[B2GP-PLYP-D3(BJ)//ωB97X-D3(BJ)] gas-phase dissociative electron attachment e⁻ + SiMe2(SMe) → SiMe2 + SMe⁻ (remark: not checked against measurements): 0 K thermochemical threshold energy = 1.01 eV